Computed values

[DFT-r2SCAN] Ga (Cmcm), crystal structure from r2SCAN, cell edges a, c, b in order of increasing length (remark: the lattice has imaginary phonons at 295 K in one or more functionals): ballistic conductance per area (across the (111) plane) = 1.08 ×10¹⁵ S/m²
[PBEsol on HSE06 geometries] diamond cubic Si (Fd-3m), interstitial Ru, charge +1, spin 1/2, about D2d symmetry, nucleus: Si with 4 Si at 2.33 to 2.40 Å and 1 Ru at 2.44 Å, 2.44 Å from the atom with the most spin, mean of 4 alike (remark: the isotropic part lacks core polarization): isotropic ²⁹Si hyperfine coupling a = -6.75 MHz, axial ²⁹Si hyperfine coupling b (A∥ = a + 2b) = -7.61 MHz
[scalar-relativistic r2SCAN] an isolated pair of neutral O and Zn atoms, lowest electronic state found: highest occupied orbital energy (1.5 Å apart) = -6.42 eV, highest occupied orbital energy (1.6 Å apart) = -6.21 eV
[rev-vdW-DF2] gaseous Cu4(C6H15SSi)4 (C6H15SSi has SMILES CC(C)(C)[Si](C)(C)[S-]), from the crystal with space group P-1, 2 formula units per primitive cell: dipole moment = 2.72 D, mean Cu-S bond length = 2.165 Å, mean bridged Cu-Cu distance = 2.648 Å
[r2SCAN-D4//ωB97X-D3(BJ)] gas-phase dissociative electron attachment e⁻ + MoO2Cl(OEt) → MoO2(OEt)⁻ + Cl (remark: not checked against measurements): thermochemical threshold energy at 0 K = 2.87 eV
[scalar-relativistic r2SCAN] Ta + Pt system (two neutral atoms in free space), lowest-energy state found, classical scattering from the repulsive branch, Ta incident on Pt at rest, as a function of laboratory energy (remark: not checked against measurements): nuclear stopping cross section (at 193 eV) = 500 eV Å², nuclear stopping cross section (at 578 eV) = 1030 eV Å², nuclear stopping cross section (at 1928 eV) = 2090 eV Å², nuclear stopping cross section (at 5783 eV) = 3720 eV Å²
[transition-state theory on r2SCAN+rVV10] hydroxylated (101) face of α-cristobalite (SiO2) bearing 4.9 Q³ silanols per nm², etch step (*O)3SiF + PF3(g) → (*O)2SiF2 + *OPF2 (PF3 breaking the Si-O back bond), supercell cross-section 1.63 nm² (remark: this method missed its lab check on barriers): log10 of the rate of crossing the barrier in s⁻¹ (from the gas at 1 Torr, per free site, 25 °C) = -29.0, log10 of the rate of crossing the barrier in s⁻¹ (from the gas at 1 Torr, per free site, 250 °C) = -16.1, log10 of the rate of crossing the barrier in s⁻¹ (from the gas at 1 Torr, per free site, 600 °C) = -9.0, log10 of the rate constant of crossing the barrier in s⁻¹ (from the adsorbed state, 25 °C) = -22.8, log10 of the rate constant of crossing the barrier in s⁻¹ (from the adsorbed state, 250 °C) = -8.1, log10 of the rate constant of crossing the barrier in s⁻¹ (from the adsorbed state, 600 °C) = -0.3
[ωB97M-V/SMD//B3LYP-D4] reaction HCl + Sn(OH)2(CH3)(OSn(OH)3) → Sn(OH)3(CH3) + SnCl(OH)3 in aqueous solution, purely implicit solvation in pure water, undissociated molecules at 1 M (remark: checked against only a few measurements): Gibbs energy of reaction at 25 °C = -60.9 kJ/mol, electronic energy of reaction = -46.4 kJ/mol
[DFT (LDA)] bilayer of α-In2Se3 (fourfold side down) in AbBcA BaAcB stacking, site order: bottom to top, uppercase = anion (remark: not checked against measurements; rough, as the gap is nearly or fully closed; a layer's own planes slip at some shifts, so it may keep its form only by symmetry): interlayer spacing between the facing atomic planes = 2.850 Å, electrostatic potential step (vacuum above minus below) = -2061.2 mV, interlayer shear mode of rigid layers = 13.3 cm-1, interlayer breathing mode of rigid layers = 23.2 cm-1
[harmonic transition-state theory on rev-vdW-DF2] AlH3Cl* + RuCl3* → RuHCl3* + AlH2Cl* on Ru(0001) (remark: this method missed its lab check on barriers; only an estimate, as no saddle converged): log10 of the forward rate constant in s⁻¹ (200 °C, per site at unit coverages) = 6.6, log10 of the forward rate constant in s⁻¹ (300 °C, per site at unit coverages) = 7.5, log10 of the forward rate constant in s⁻¹ (400 °C, per site at unit coverages) = 8.2, log10 of the backward rate constant in s⁻¹ (300 °C, per site at unit coverages) = 6.6
[DFT-PBEsol] diffusion of the Ru vacancy along the Σ7 (321)[-111] symmetric tilt grain boundary in CsCl-type RuAl (remark: not checked against measurements): migration barrier (along [-111]) = 2.29 eV, migration barrier (along [1-45]) = 2.29 eV, migration barrier in the easiest direction minus the bulk's = 0.10 eV, migration barrier in the easiest direction minus the bulk's, plus the segregation energy = -0.95 eV
[PBE0-D3(BJ)//ωB97X-D3(BJ)] an intermediate of the gas-phase reaction Si(OCH3)3(CH2CH2CH3) + Si(NH2)4 → Si(NH2)(OCH3)2(CH2CH2CH3) + Si(NH2)3(OCH3), singlet, with both the old and the new bonds; second reactant: a molecular model of an amino group; surface modeled: silicon nitride (remark: not checked against measurements): enthalpy at 298 K relative to the separated reactants = 41.6 kJ/mol
[DFT-PBEsol] Si-doped m-Hf0.5Zr0.5O2 (P21/c), 6.25 cat% Si, lattice-matched to the polar phase's (001) plane under -1% biaxial strain, own minimum-energy orientation, cation disorder from a single Hf15Zr15Si2O64 SQS (remark: not checked against measurements; the monoclinic phase is strongly distorted): shortest edge of the pseudocubic cell = 4.968 Å, middle edge of the pseudocubic cell = 5.230 Å, longest edge of the pseudocubic cell = 5.363 Å
[transition-state theory on HSE06-D3(BJ)//r2SCAN+rVV10] amorphous Al2O3 surface with an OH density of 7.2 nm⁻², reaction O-H* + Hf(MeCp)2Me2 → O-Hf(MeCp)2Me* + CH4 (Hf(MeCp)2Me2 = dimethylbis(methylcyclopentadienyl)hafnium), A = 2.22 nm², P = 10 Pa (remark: not checked against measurements; one patch of a glass that a learned potential made; the slab has a lower form): Arrhenius activation energy of desorption of the gaseous product (250 °C) = 0.15 eV, log10 of the rate constant of desorption of the gaseous product in s⁻¹ (250 °C) = 12.2
[LC-ωPBE-D3(BJ)/SMD//B3LYP-D4 with no outer waters] aqueous conversion of [Au(C6H4N3)(H2O)] (linear, singlet, ligand bound by 1 ring N) to [Au(C6H5N3)(OH)] (linear, singlet, ligand bound by 1 ring N, protonated at ring N), balanced by liquid water; ligand, in any protonation state: benzotriazole (remark: not checked against measurements): standard Gibbs energy change at 25 °C = -4.4 kJ/mol
[PBEsol + Landauer transport] B1 TiC (001)–FCC Rh (111) contact, stacking from bottom to top, 10:15 coincidence cell, strain ≤ 1%, close-packed rows rotated by 4° from one crystal to the next (remark: the same calculation in r2SCAN missed its lab check on sharp joins of pure metals; an idealized interface): specific resistance = 3.58 fΩ m², mean electron reflection probability (incident from the lower TiC) = 39.9 %, mean electron reflection probability (incident from the upper Rh) = 91.7 %, Landauer conductance per area = 0.1837 ×10¹⁵ S/m²
[DFT-HSE06] H_i near the HfO2/SiO2/Si0.5Ge0.5(001) interface (Si0.5Ge0.5 strained to Si), 6.7 Å into the Si0.5Ge0.5 from interface 1, the upper (001) face of Si0.5Ge0.5 against SiO2, bonded to 1 Ge + 1 Si at charge +1, bonded to 1 Si at charge -1, Fermi level at the VBM of Si0.5Ge0.5, against H2 molecules (remark: one site in one model; includes a wider rearrangement of the stack; its depth differs with its charge; not checked against measurements): formation energy (charge +1) = 1.22 eV
[r2SCAN-D4//ωB97X-D3(BJ)] gaseous Si(NH2)(OMe)2, name: amidodimethoxosilicon (remark: not checked against measurements): vertical ionization energy = 7.58 eV, adiabatic ionization energy = 5.95 eV, vertical electron affinity = 0.23 eV, adiabatic electron affinity = 1.01 eV, anion vertical detachment energy = 1.87 eV
[CCSD(T)//PBE0-D3(BJ)] the gas-phase reaction [ScCl3]2 → 2 ScCl3 (remark: not checked against measurements): dissociation enthalpy at 298 K = 214.5 kJ/mol
[r2SCAN-D4//ωB97X-D3(BJ)] gas-phase ion-pair formation e⁻ + TaCl4(NHMe) → TaCl4⁻ + NHMe⁺ (rearranged) + e⁻ (remark: not checked against measurements; a ground state's spin is unsure): thermochemical threshold energy at 0 K = 7.86 eV
[HISS] Si dangling bond (backed by three O) with added F near the interface of SiO2 on Si(001) (model 4), 3.3 Å into the a-SiO2 from interface 1 (remark: one site in one model; its depth differs with its charge; the site was built around H, so may be tight; a lower structure may be missing; not checked against measurements): binding energy (positive if bound) relative to a free F atom (Fermi level at the VBM of Si) = 6.11 eV, binding energy (positive if bound) relative to a free F atom (Fermi level at mid-gap of Si) = 6.81 eV
[PBE0-D3(BJ)] gas-phase reaction CF3Cl → CF2Cl + F: bond dissociation enthalpy at 298 K = 495.1 kJ/mol, reaction entropy at 298 K and 1 bar = 159 J/(mol K)
[a collision-limit estimate on PBE0-D3(BJ)] the gas-phase reaction Ga(SMe)3 → Ga(SMe)2 + SMe (remark: not checked against measurements): log10 of an upper bound on the high-pressure rate constant in s⁻¹ (200 °C) = -15.5, log10 of an upper bound on the high-pressure rate constant in s⁻¹ (300 °C) = -9.4, log10 of an upper bound on the high-pressure rate constant in s⁻¹ (400 °C) = -5.1
[r2SCAN ΔSCF on r2SCAN+rVV10 geometries] gaseous chlorine (Cl2), Cl atom (bonded to Cl; one of 2 alike), molecule in vacuo: core-level Cl 2p3/2 binding energy (from the vacuum level, calibrated to one measured line) = 207.92 eV, core-level Cl 2p3/2 binding-energy shift (relative to Cl bonded to H in gaseous HCl) = 0.53 eV, initial-state part of the Cl 2p3/2 shift (relative to Cl bonded to H in gaseous HCl) = 1.19 eV, final-state (screening) part of the Cl 2p3/2 shift (relative to Cl bonded to H in gaseous HCl) = -0.66 eV